Q: What does hybrid DFT (HSE06) give for Ca2OCl2 [P-3m1]?
A: The calculated band gap is 5.70 eV.

Task: estimate the DFT (PBE) result for Li₃Y₃Al₈ [No. 71].
Answer: calculated band gap 0.00 eV